Calculated properties

[HSE06 hybrid DFT] O vacancy near the interface of monoclinic-phase HfO₂(001) on an amorphous SiO₂ layer, interface 2 + 5.9 Å into m-HfO₂, 3 hafnium neighbours (remark: one site in one model; shallow levels aren't counted): favored charge state at E_F = E_V of monoclinic HfO₂ = 2 e, equilibrium charge state q for E_F at the monoclinic HfO₂ CBM = -2 e